First-principles data

* ordered CdSnAs1.5P0.5 (C2): HSE06 hybrid DFT complexity factor of the holes in HSE06 0.9, hole mass in HSE06, in the lightest direction 0.23 mₑ, hole mass in HSE06, in the heaviest direction 0.48 mₑ, least vertical distance from the holes' band to the next, near its edge, in HSE06 0.08 eV, assured complexity factor of the holes in HSE06 0.9, assured density-of-states mass of the holes in HSE06 0.32 mₑ
* ordered Mg0.6Hg0.4S (I-4m2): HSE06 hybrid DFT complexity factor of the holes in HSE06 3.1, hole mass in HSE06, in the lightest direction 0.87 mₑ, hole mass in HSE06, in the heaviest direction 45.89 mₑ, least vertical distance from the holes' band to the next, near its edge, in HSE06 0.01 eV, assured complexity factor of the holes in HSE06 3.1, assured density-of-states mass of the holes in HSE06 2.77 mₑ